DFT results

When Al2Ga4AsP5 (P1, No. 1) is calculated with GFN1-xTB (tight binding), the volume is 22.2 Å³/atom.